DFT results

| Crystal | Space group | Method | Remark | Direct-transition absorption onset at α = 1 × 10⁴ cm⁻¹ [eV] | Computed optical absorption onset relative to Eg [eV] | Direct-transition absorption onset at α = 10 × 10⁴ cm⁻¹ [eV] | Direct-transition absorption coefficient α(589 nm) [per μm] | Theoretical maximum power conversion efficiency of a 0.5 μm thick solar cell from direct absorption [%] |
|---|---|---|---|---|---|---|---|---|
| Eu2BrClF2 | P4mm, #99 | r²SCAN shifted to the HSE06 gap | - | 3.36 | 0.16 | 4.41 | 0.00 | 1.8 |
| NiCr2GeO6 | R3, #146 | r²SCAN+U shifted to the HSE06 gap | - | 4.52 | 0.10 | 4.76 | 0.00 | 0.0 |
| Cs2RbVO4 | P21/m | r²SCAN shifted to the HSE06 gap | - | 5.53 | 0.08 | 5.62 | 0.00 | 0.0 |
| thallium(I) uranate (Tl2UO4) | I4/mmm, #139 | r²SCAN shifted to the HSE06 gap | - | 3.87 | 0.81 | 4.41 | 0.00 | 0.4 |
| Rb(NH3)2F | C2/c | r²SCAN shifted to the HSE06 gap | - | 6.38 | 0.26 | 7.74 | 0.00 | 0.0 |
| CaAg2F8 | I422 | r²SCAN shifted to the HSE06 gap | - | 3.78 | 0.37 | 4.20 | 0.00 | 0.4 |
| Rb2ZnO2 | P21/c, #14 | r²SCAN shifted to the HSE06 gap | - | 3.05 | 0.10 | 4.60 | 0.00 | 4.0 |
| Cs3Ca2PbF9 | P-3m1 | r²SCAN shifted to the HSE06 gap with spin–orbit coupling | - | 5.88 | 0.08 | 5.94 | 0.00 | 0.0 |
| FrNa2PS4 | I-42m | r²SCAN+rVV10 shifted to the HSE06 gap | - | 4.41 | 0.66 | 5.29 | 0.00 | 0.0 |
| CsSrPrBr6 | P-31c | r²SCAN+rVV10 shifted to the HSE06 gap | 4f levels left out | 5.66 | 0.02 | 5.71 | 0.00 | 0.0 |
| C3H4F3NO | P21/c, #14 | r²SCAN+rVV10 shifted to the HSE06 gap | - | 6.74 | 0.00 | 6.77 | 0.00 | 0.0 |
| LS2 (Li2Si2O5) | Pbcn, #60 | r²SCAN shifted to the HSE06 gap | - | 7.54 | 0.27 | 9.03 | 0.00 | 0.0 |